Computed values

1. At2 Ca1 (space group P-3m1), (0001) in-plane biaxial strain of +3%: HSE06+D3 volume per atom 46.4 Å3/atom
2. N2 S1 Ti2 (space group Cmc21), under uniaxial strain of +1% in the [001] direction: HISS computed bandgap energy 2.49 eV